DFT results

HSE06 gives a complex of hafnium substituting for aluminum and hafnium substituting for aluminum (Hf_Al–Hf_Al) in wurtzite aluminum nitride (charge +1, spin 1/2, about Cs symmetry, nucleus: Al with 4 N at 1.85 to 1.90 Å, 3.24 Å from the atom with the most spin) (remark: the isotropic part lacks core polarization) an isotropic ²⁷Al hyperfine coupling a of 13.2 MHz and an axial ²⁷Al hyperfine coupling b (A∥ = a + 2b) of 0.94 MHz.